Task: estimate the DFT (r2SCAN) result for vacancy-mediated oxygen diffusion on the carbon sublattice in silicon carbide (SiC) (P6_3mc) (4H, +2 charge state).
Answer: ΔE_m for migration in the (0 0 1) plane 4.14 eV, highest TS energy among impurity hops 2.38 eV and upper limit of the migration energy for three-dimensional diffusion 5.08 eV

Task: estimate the r2SCAN on a learned potential's paths result for Ba migration by the vacancy mechanism in Ba2IrPtZn6 (Fm-3m) (path: the easiest).
Answer: diffusion energy barrier 0.93 eV

Q: What does DFT (r2SCAN) give for interstitial vanadium diffusion in yttrium oxyfluoride (YOF) (R-3m) (rhombohedral, +2 charge state, unpaired electrons: 3) (remark: r2SCAN's barrier changed by +0.32 eV from the smaller supercell to the larger, so it may not be converged in the cell's size; In r2SCAN the search met a form with two or more host atoms on other elements' sites, 3.3 eV under the path's top)?
A: The 3D migration energy barrier E_m is 3.92 eV.

Task: estimate the DFT (r2SCAN) result for vacancy-mediated yttrium diffusion on the aluminum sublattice in aluminum oxide (Al2O3) (C2/m) (θ-phase, -3 charge state).
Answer: migration energy (E_m) parallel to [0 1 0] 3.07 eV, two-dimensional migration barrier ΔE_m in the (1 0 0) plane (upper limit) 3.27 eV and upper limit of the migration energy for three-dimensional diffusion 3.63 eV